First-principles data

atomic O adsorbed on Rh(111) precovered with 3.0 CHC per nm², 1.01 nm² cell by rev-vdW-DF2 → minimum adsorbate–surface O–Rh distance 1.98 Å